Simulation summary

VWGe4 (space group C2/m), -1.6% biaxial strain in the (100) plane; r2SCAN; first-shell V bond distance (max.): 2.798 Å; strain perpendicular to the (100) plane: 0.811 %
V15Fe (space group Cmmm), at 8 GPa; r2SCAN; first-shell V bond distance (max.): 2.971 Å; volume change: -3.637 %
CuV2 (space group Fmmm, #69), +2.4% equibiaxial strain in (001); r2SCAN; first-shell V bond distance (max.): 3.246 Å; strain perpendicular to the (001) plane: -2.281 %
Ga6Co5V (space group Immm, #71), +1% equibiaxial strain in (010); PBEsol; first-shell V bond distance (max.): 2.885 Å; strain perpendicular to the (010) plane: -1.358 %
V2Ca3O8 (space group C2/m, #12), -0.75% uniaxial strain parallel to [010]; r2SCAN; first-shell V bond distance (max.): 1.732 Å; avg. transverse strain εT: 0.207 %
NbV2Si (space group Ama2); r2SCAN; first-shell V bond distance (max.): 3.002 Å
V3GeN (space group Cmcm); r2SCAN; first-shell V bond distance (max.): 2.014 Å
Au4V (space group C2/m, #12), +1% equibiaxial strain in (100); r2SCAN; first-shell V bond distance (max.): 2.912 Å; strain perpendicular to the (100) plane: -1.325 %
Al5Cr2V2 (space group Immm, #71), +1% equibiaxial strain in (001); PBEsol; first-shell V bond distance (max.): 2.885 Å; strain perpendicular to the (001) plane: -0.510 %
V3Se4 (space group P-1), -0.75% uniaxial strain along [001]; PBEsol; first-shell V bond distance (max.): 2.783 Å; avg. transverse strain εT: 0.206 %
Pt3Pd5V4 (space group C2, #5), +1.5% equibiaxial strain in (001); r2SCAN; first-shell V bond distance (max.): 2.897 Å; strain perpendicular to the (001) plane: -1.690 %
VTe3 (space group Cmcm, #63); r²SCAN+D3(BJ); first-shell V bond distance (max.): 2.918 Å
VMo3S2Se6 (space group Pm, #6), +1.2% equibiaxial strain in (001); r²SCAN+D3(BJ); first-shell V bond distance (max.): 2.492 Å; strain perpendicular to the (001) plane: -0.605 %
V3Mg2O8 (space group C2/m, #12), +3% equibiaxial strain in (001); HSE06; first-shell V bond distance (max.): 2.206 Å; strain perpendicular to the (001) plane: -2.567 %
Ru7NiV2Si6 (space group Fmm2, #42), -2.25% equibiaxial strain in (001); r2SCAN; first-shell V bond distance (max.): 3.078 Å; strain perpendicular to the (001) plane: 2.427 %
V2NbP (space group Cmcm, #63), -2% equibiaxial strain in (001); r2SCAN; first-shell V bond distance (max.): 2.979 Å; strain perpendicular to the (001) plane: 1.659 %
AlV4B5 (space group Amm2, #38), at p = 1.5 GPa; r2SCAN; first-shell V bond distance (max.): 2.370 Å; volume change: -0.666 %